Computed values

Within PBEsol on HSE06 geometries, Si on La's site next to a vacancy of O in hexagonal La2O3 (space group P-3m1) (charge 0, spin 1/2, on the O site with 4 La at a mean 2.39 Å, about Cs symmetry, nucleus: La with 6 O at 2.33 to 2.83 Å, 3.87 Å from the atom with the most spin) (remark: hardly checked against measurements for such a metal; this charge is never the stable one; the orbital term is left out, and may be large; the isotropic part lacks core polarization) is found to have an isotropic ¹³⁹La hyperfine coupling a of 183 MHz and an axial ¹³⁹La hyperfine coupling b (A∥ = a + 2b) of 7.00 MHz.
Within DD-PBE0 on HSE06 geometries, the N(O)–La(Zr) complex in HfZrO₄ (hafnium zirconate) (space group No. 7) (polar orthorhombic phase, Hf and Zr in alternate (001) planes, charge +1, spin 1/2, on the O site with 2 Hf and 2 Zr at a mean 2.19 Å, about C1 symmetry, nucleus: La with 7 O at 2.26 to 2.73 Å and 1 N at 2.67 Å, part of the defect, 2.67 Å from the atom with the most spin) (remark: the isotropic part lacks core polarization) is found to have an isotropic ¹³⁹La hyperfine coupling a of -8.61 MHz and an axial ¹³⁹La hyperfine coupling b (A∥ = a + 2b) of -2.42 MHz.
Within PBEsol on HSE06 geometries, a La(Hf) center in hafnon (hafnium orthosilicate) (charge 0, spin 1/2, about C1 symmetry, nucleus: La with 8 O at 2.30 to 2.48 Å, part of the defect, 4.85 Å from the atom with the most spin) (remark: the defect's images may have set the spin's place; the isotropic part lacks core polarization) is found to have an isotropic ¹³⁹La hyperfine coupling a of 5.29 MHz and an axial ¹³⁹La hyperfine coupling b (A∥ = a + 2b) of 15.9 MHz.
La on Hf's site next to La on Hf's site in monoclinic HfO2 (space group P21/c) (charge -1, spin 1/2, about C1 symmetry, nucleus: La with 7 O at 2.20 to 2.54 Å, part of the defect, 2.54 Å from the atom with the most spin) was studied in DD-PBE0 on HSE06 geometries (remark: this charge is never the stable one; the isotropic part lacks core polarization), where its isotropic ¹³⁹La hyperfine coupling a equals 23.4 MHz and its axial ¹³⁹La hyperfine coupling b (A∥ = a + 2b) equals 14.8 MHz.